Calculated properties

aqueous-phase oxidation by the HO2⁻ anion of the Ge–H bond in SiGe modeled as a Ge(GeH3)2(SiH3)–H cluster, 3 further explicit waters, etchant at 1 mol/L, one-step oxidation | ωB97M-V/SMD//B3LYP-D4 (remark: this method missed its lab check; probably too high, as this functional overestimates saddles with a long O-O bond) | electronic energy of the transition state relative to the separated reactants (Ge-O forms, H-O forms, Ge-H breaks and O-O breaks) 83.1 kJ/mol
oxidation of the Ge–H bond in GeH3-H by HO2⁻ in water, 3 further explicit waters, etchant at 1 mol/L, one-step oxidation | ωB97M-V/SMD//B3LYP-D4 (remark: this method missed its lab check; probably too high, as this functional overestimates saddles with a long O-O bond) | electronic energy of the transition state relative to the separated reactants (Ge-O forms, H-O forms, Ge-H breaks, O-O breaks and H transfer) 105.8 kJ/mol
aqueous-phase oxidation by the HO2⁻ anion of the Ge–H bond in SiGe modeled as a GeH2(SiH3)–H cluster, 3 further explicit waters, etchant at 1 mol/L, one-step oxidation | ωB97M-V/SMD//B3LYP-D4 (remark: this method missed its lab check; probably too high, as this functional overestimates saddles with a long O-O bond) | electronic energy of the transition state relative to the separated reactants (Ge-O forms, H-O forms, Ge-H breaks and O-O breaks) 98.1 kJ/mol
the aqueous oxidation of the Ge-H bond of Ge(GeH3)2(SiH3)-H (a cluster model of SiGe) by H2O2, 3 further explicit waters, etchant at 1 mol/L, one-step oxidation | ωB97M-V/SMD//B3LYP-D4 (remark: this method missed its lab check; probably too high, as this functional overestimates saddles with a long O-O bond) | electronic energy of the transition state relative to the separated reactants (Ge-O forms, H-O forms, Ge-H breaks, O-O breaks and 4 H transfers) 111.3 kJ/mol
wet-chemical oxidation of the Ge-H bond in GeH(GeH3)2-H (cluster model for Ge) with an aqueous H2O2 solution, 3 further explicit waters, etchant at 1 mol/L, one-step oxidation | ωB97M-V/SMD//B3LYP-D4 (remark: this method missed its lab check; probably too high, as this functional overestimates saddles with a long O-O bond) | electronic energy of the transition state relative to the separated reactants (Ge-O forms, H-O forms, Ge-H breaks, O-O breaks and 4 H transfers) 116.4 kJ/mol
SiH(SiH3)2-Cl + OH⁻ (Si-Cl cleavage in water, cluster model of halogen-etched Si), 3 further explicit waters, etchant at 1 mol/L, direct path with no adduct | ωB97M-V/SMD//B3LYP-D4 (remark: this method missed its lab check; no saddle was found, so a constrained structure stands in for it) | electronic energy of the transition state relative to the separated reactants (Si-O forms, Si-Cl breaks and H transfer) -25.5 kJ/mol
Si–H oxidation in Si(GeH3)(SiH3)2–H (SiGe cluster model) by H2O2(aq), 3 further explicit waters, etchant at 1 mol/L, one-step oxidation | ωB97M-V/SMD//B3LYP-D4 (remark: this method missed its lab check; probably too high, as this functional overestimates saddles with a long O-O bond) | electronic energy of the transition state relative to the separated reactants (Si-O forms, H-O forms, Si-H breaks, O-O breaks and 4 H transfers) 139.4 kJ/mol
oxidative reaction of H2SO5 with the Si–H bond of the silicon model cluster Si(SiH3)3–H in aqueous medium, 3 further explicit waters, etchant at 1 mol/L, its parts already together, one-step oxidation | ωB97M-V/SMD//B3LYP-D4 (remark: this method missed its lab check; probably too high, as this functional overestimates saddles with a long O-O bond) | electronic energy of the transition state relative to the separated reactants (Si-O forms, H-O forms, Si-H breaks, O-O breaks and H transfer) 95.7 kJ/mol
Si-Si bond oxidation by H2O2 in water (silicon cluster model Si(SiH3)2(OH)-SiH3), no further explicit waters, etchant at 1 mol/L, one-step oxidation | ωB97M-V/SMD//B3LYP-D4 (remark: this method missed its lab check; a closed shell was kept, though an open one is lower; probably too high, as this functional overestimates saddles with a long O-O bond) | electronic energy of the transition state relative to the separated reactants (2 Si-O bonds form, Si-Si breaks, O-O breaks and H transfer) 107.7 kJ/mol